r2SCAN-D4//ωB97X-D3(BJ) run on the gas-phase protolysis Mo(CH2CHCH2)Cp(CO)2 + N2H4 → Mo(CH2CHCH2)(NH2NH)(CO)2 + CpH (remark: the same calculation in ωB97M-V missed its lab check on activation energies; the saddle lies below the separated products) finished: activation enthalpy at 298 K (from separated reactants, singlet path) = 107.2 kJ/mol
LAK on r2SCAN geometries run on InGaZnO₄ in the amorphous phase, Zn atom (bonded to 4 O; 3.95 Å from the defect) at interstitial H (charge -1; as a hydroxyl; nearest metals Zn at 2.4 Å, Ga at 2.6 Å, In at 2.6 Å, In at 2.9 Å and Zn at 3.2 Å) (remark: such values missed their lab check; a learned potential made the glass; it may ionize in a larger cell; metals trap two of the electrons, and in HSE06 such forms are almost never as stable as charge +1; includes a lasting rearrangement of the glass; the sign means little, as η is near 1) finished: quadrupole coupling C_Q of ⁶⁷Zn = 20.6 MHz
rev-vdW-DF2//r2SCAN+rVV10 run on silanol-terminated SiO₂(101) in the α-cristobalite structure, αOH = 4.9 OH/nm² (single silanols only), reaction O-H* + Hf(NEt2)4 → O-Hf(NEt2)3* + HNEt2 (first ligand exchange), surface supercell of 1.63 nm² (remark: not checked against measurements; other bonds change too) finished: reaction energy (from the separated reactants to the separated products) = -2.53 eV
r2SCAN + SOC run on Al₇Au₃Lu (R3̄c), r2SCAN-relaxed structure finished: mean Fermi velocity = 7.02 ×10⁵ m/s
transition-state theory on r2SCAN+rVV10 run on bare Cu(111), tetrakis(dimethylamido)hafnium adsorbed on a full inhibitor layer of butylphosphonic acid (bound by BuPO3H2 → PC4H10O3* + ½ H2; 5.4 per nm²), 1.48 nm² cell, gas at 10 Pa (remark: not checked against measurements; with estimated vibrations) finished: log10 of the equilibrium fractional coverage by the intact molecule, ignoring reactions (250 °C) = -10.9
transition-state theory on HSE06-D3(BJ)//r2SCAN+rVV10 run on silicon (100) surface, 2×1 dimer reconstruction, with one hydrogen atom on each dimer atom, reaction [C4H9O3P]H* + HfCl4 → [C4H9O3P]HfCl3* + HCl at a full inhibitor layer of butylphosphonic acid (bound by BuPO3H2 + H* → PC4H10O3* + H2; 5.1 per nm²), supercell area 1.18 nm², p_gas = 10 Pa (remark: not checked against measurements; from a constrained structure, not a true saddle; the products lie above the transition state; with estimated vibrations) finished: Arrhenius activation energy of the reaction from the adsorbed state (250 °C) = 2.02 eV, log10 of the rate constant of the reaction from the adsorbed state in s⁻¹ (250 °C) = -7.2, log10 of the reaction probability per collision (250 °C) = -20.5
HSE06-D3(BJ) on r2SCAN+rVV10 geometries run on bilayer of α-In2Se3 (fourfold side down) on α-In2Se3 (fourfold side up) in AcBbA AbBcA stacking, atomic planes listed from the bottom, A/B/C for anions and a/b/c for cations (remark: not checked against measurements; a layer's own planes slip at some shifts, so it may keep its form only by symmetry; sensitive to the layer spacing, which this method didn't relax) finished: energy relative to AcBbA BcCaB stacking = 144.26 meV per unit cell
ωB97M-V//PBE0-D3(BJ) run on the gas-phase reaction Mg(NMe2)2 + H2O → Mg(NMe2)(OH) + HNMe2 (remark: not checked against measurements) finished: reaction enthalpy at 298 K = -70.1 kJ/mol, Gibbs energy of reaction at 298 K and 1 bar = -82 kJ/mol, Gibbs energy of reaction at 500 K and 1 bar = -91 kJ/mol, Gibbs energy of reaction at 700 K and 1 bar = -101 kJ/mol
DFT (PBEsol) run on rutile TiO₂ with 1 Be_Ti and 1 V_O per 16-f.u. cell, lowest-energy arrangement identified, unstressed, P1, a ≤ b in the ideal rutile setting, single-domain constant-strain response at 0 K (remark: the same calculation in r2SCAN+rVV10 missed its lab check; the rutile cell is partly reconstructed; the rutile cell can't hold a distortion that may lower it; the cell is polar, so this may be a frozen ferroelectric's response; undoped rutile TiO2 comes out much too soft) finished: mean static permittivity = 155, static permittivity along a = 99.1, static permittivity along b = 115, static permittivity along c = 251
one-shot HSE06 on r2SCAN+rVV10 orbitals and geometries run on a free-standing (110) film of 5 cation layers cut from polar orthorhombic (Pmn21) HfO2, indexed on a 3.4 × 5.1 × 3.8 Å cell, with 1 HF taken up on each face per 47 Å² cell (remark: not checked against measurements; sensitive to the arrangement of H) finished: change in ionisation energy from the bare film (from the bulk band edge, mean of both faces) = 0.50 eV
DD-RSH-CAM run on WO3 (P21/c), Mo on W's site finished: distance from the Mo atom to its nearest neighbour, O (charge -2) = 1.69 Å, displacement of the Mo atom from the lattice site (charge -2) = 0.11 Å
rev-vdW-DF2 run on one Mn atom filling a monovacancy 2.1 Å beneath the Ru(0001) surface (remark: this method missed its lab check on pure metals) finished: substitution energy (Mn taken from a free Mn atom, Ru returned to solid Ru) = -4.09 eV, segregation energy (from the like site 4.2 Å deep, negative if this site is favored) = -0.24 eV